DFT results

Formula & Symmetry & Case & Theory & EA [eV] \\
\hline
W2Mo3Se10 & - & sheet & HISS & 3.76 \\
GaAlSb2 & I-42d & (110) surface, 4.3 Å film & HSE06 & 3.60 \\
Ge2Si & P2/m & (100) surface, 10.3 Å film, hydrogen-capped & HSE06 & 3.11 \\
InGa$_3$P$_2$As$_2$ & Cm, No. 8 & (0 1 0)-oriented surface, 8.0 Å film & PBEsol & 4.08 \\